| compound | system | method | remark | log10 of the fractional coverage of physisorbed or chemisorbed intact molecules in equilibrium with the gas at 250 °C, not counting reactions |
|---|---|---|---|---|
| (101)-oriented α-cristobalite SiO₂ with single ≡Si–OH groups at a surface concentration of 4.9 nm⁻² | HfCl4 adsorbed on a full inhibitor layer of (dimethylamino)trimethylsilane (bound by SiMe3(NMe2) + H* → SiC3H9* + C2H7N; 2.5 per nm²), less one molecule per cell,, 1.63 nm² cell, gas at 10 Pa | transition-state theory on optB88-vdW//r²SCAN+rVV10 | not checked against measurements; with estimated vibrations | -2.4 |
| bare Cu(111) | tris(dimethylamino)silane adsorbed on a full inhibitor layer of aniline (bound by aniline → C6H6N* + ½ H2; 5.4 per nm²), less one molecule per cell,, 1.48 nm² cell, gas at 10 Pa | transition-state theory on rev-vdW-DF2//r²SCAN+rVV10 | not checked against measurements; with estimated vibrations | -10.5 |
| amorphous HfO2 with 6.7 OH per nm² | (dimethylamino)dimethyl(3,3,3-trifluoropropyl)silane adsorbed, 1.19 nm² cell, gas at 10 Pa | transition-state theory on HSE06-D3(BJ)//r²SCAN+rVV10 | not checked against measurements; one patch of a glass that a learned potential made | -3.4 |
| O-precovered W(110) (θ = 0.5 ML, threefold hollows, 2×1 structure) | tricarbonyl(trimethylenemethane)ruthenium adsorbed on a full inhibitor layer of aniline (bound by aniline → C6H6N* + ½ H2; 3.5 per nm²), 1.70 nm² cell, gas at 10 Pa | transition-state theory on r²SCAN+rVV10 | not checked against measurements; with estimated vibrations | -10.0 |
| bare Ru(0001) surface | bis(acetylacetonato)dioxomolybdenum adsorbed, 1.57 nm² cell, gas at 10 Pa | transition-state theory on rev-vdW-DF2//r²SCAN+rVV10 | this method missed its lab check on desorption; a bond of the adsorbed molecule is much longer than in the gas | 0.0 |
| TiN(111) + 1 ML O (next-layer N sites) + 1/3 ML H (on O) | HfCl4 adsorbed on a full inhibitor layer of 3-hexyne (bound by hexyne + H* → C6H11*; 3.1 per nm²), 1.62 nm² cell, gas at 10 Pa | transition-state theory on rev-vdW-DF2//r²SCAN+rVV10 | not checked against measurements; with estimated vibrations | -9.8 |